First-principles data

MoP (P-6m2) by vdW-DF-cx => electronic DOS in a window of about ±0.2 eV centered on the Fermi energy 0.386 states/eV per atom, average v<sub>F</sub> 6.279 10⁵ m/s
rhombohedral RuIr<sub>3</sub>GeSi<sub>3</sub> (R3), keeping the RuCo<sub>3</sub>GeSi<sub>3</sub> lattice by DFT-LDA => electronic DOS in a window of about ±0.2 eV centered on the Fermi energy 0.465 states/eV per atom
hexagonal WZrS<sub>2</sub>Te<sub>2</sub> (P-6m2), keeping the WMoS<sub>2</sub>Te<sub>2</sub> lattice by optB88-vdW => electronic DOS in a window of about ±0.2 eV centered on the Fermi energy 0.625 states/eV per atom
rhombohedral Mo-Cu compound MoCu (R-3m) by DFT (PBEsol) => electronic DOS in a window of about ±0.2 eV centered on the Fermi energy 0.717 states/eV per atom, average v<sub>F</sub> 5.829 10⁵ m/s, elastic stiffness coefficient c<sub>11</sub> 290.9 GPa, elastic stiffness coefficient c<sub>12</sub> 274.7 GPa, elastic stiffness coefficient c<sub>13</sub> 102.9 GPa, elastic stiffness coefficient c<sub>33</sub> 374.3 GPa
monoclinic iron cobalt boride Fe<sub>3</sub>CoB<sub>4</sub> (Pm), uniaxial strain ∥ [001]: -2% by r2SCAN meta-GGA => electronic DOS in a window of about ±0.2 eV centered on the Fermi energy 0.592 states/eV per atom, spin polarisation in the vicinity of the Fermi level -26.81 %, largest atomic spin magnetic moment 2.039 Bohr magnetons, strain energy per atom 3.098 meV per atom, tension-positive uniaxial stress -6.066 GPa
AuPb2Sn2 (Ccc2), +1% biaxial strain in the (001) plane by DFT (PBEsol) => electronic DOS in a window of about ±0.2 eV centered on the Fermi energy 0.522 states/eV per atom, strain energy per atom 0.807 meV per atom, mean in-plane normal stress in the tension-positive convention 0.452 GPa
YHf2Zr (Pmm2), +3.6% uniaxial strain along [001] by revPBE => electronic DOS in a window of about ±0.2 eV centered on the Fermi energy 0.934 states/eV per atom, average v<sub>F</sub> 2.657 10⁵ m/s, strain energy per atom 10.21 meV per atom, tension-positive uniaxial stress 3.541 GPa
rhombohedral Ti-Al compound TiAl (R-3m) by SCAN => electronic DOS in a window of about ±0.2 eV centered on the Fermi energy 1.053 states/eV per atom, average v<sub>F</sub> 2.927 10⁵ m/s